First-principles data

r2SCAN meta-GGA gives V4Ru5In [P4/mmm] a bulk modulus of 225 GPa. r2SCAN meta-GGA gives orthorhombic BaAsF$_{5}$ [Pbcm, no. 57] a bulk modulus of 26 GPa. r2SCAN meta-GGA predicts that Ta4Co4Si7 [I4/mmm] has a bulk modulus of 237 GPa. r²SCAN+rVV10 gives cubic La$_{4}$P$_{3}$ [I$\bar{4}$3d, no. 220] a bulk modulus of 73 GPa.